First-principles data

Compound	Case	Theory	Remark	¹⁷O quadrupole coupling constant (C_Q) [MHz]	Quadrupole asymmetry parameter η
low-density a-InGaZnO₄ model with ρ = 5.24 g·cm⁻³	O atom (bonded to 1 In, 1 Ga and 1 Zn at 1.86 to 2.10 Å), defect-free, quenched sample 5	r²SCAN	such values missed their lab check; a learned potential made the glass	5.76	0.49